First-principles data

HSE03 run on CdSe, (10-10) slab, about 11 Å thick finished: theoretical direct band gap = 1.932 eV
DFT-LDA run on CoSn₂ [I4/mcm, No. 140], (101) surface plane, 4.1 Å film finished: theoretical band gap = 0.00 eV
rev-vdW-DF2 run on GeBiSbTe₄ [R3m, No. 160], 2D slab, 2 layers (remark: doubtful) finished: EA = 4.43 eV
DFT (PBE) run on WSeTe [P6₃mc, No. 186], I-for-Te substitution, 1 in 8 (remark: doubtful: it includes the strain energy of another functional's geometry) finished: substitution energy E_sub = 1.39 eV
DFT (PBEsol) run on In2Ga2AlAs5 [R3m] (remark: without LO-TO splitting) finished: highest Γ-point phonon frequency = 359 1/cm
DFT (PBEsol) run on VMnB2 [Amm2], (010) surface, 4.5 Å film (remark: doubtful) finished: density of states N(E) averaged over approximately EF ± 0.2 eV = 0.853 states/eV per atom, spin polarization around the Fermi energy = -9.43 %, max. atomic spin moment ms = 2.159 μB
DFT (PBE) run on NbZrN₂ [P-6m2, No. 187] finished: density of states N(E) averaged over approximately EF ± 0.2 eV = 0.378 states/eV per atom, mean carrier speed at the Fermi energy = 4.324 10⁵ m/s
r2SCAN meta-GGA run on 6R-CaSi2 [R-3m] finished: cell length a = 3.871 angstrom, c = 30.27 angstrom; vs expt.: a = 3.855, c = 30.6 Å (C12)
r2SCAN meta-GGA run on PtNiSi₂ [Pmc2₁, No. 26], Co-for-Ni substitution, 1 in 8 (remark: doubtful: it includes the strain energy of another functional's geometry) finished: substitution energy E_sub = -0.12 eV
DFT (PBEsol) run on ZnAl₂O₄ spinel, neutral Zn vacancy defect, 28-atom cell, from the pure elements finished: defect formation enthalpy ΔHf = 6.50 eV
DFT (PBE) run on InAlBAs3 [P3m1], neutral As-on-In antisite, 24-atom cell finished: density of states N(E) averaged over approximately EF ± 0.4 eV = 0.137 states/eV per atom
PBE+D3(BJ) run on Cd₂SSe [R-3m, No. 166], Cl-for-S substitution, 1 in 7 (remark: doubtful: it includes the strain energy of another functional's geometry) finished: substitution energy E_sub = -0.83 eV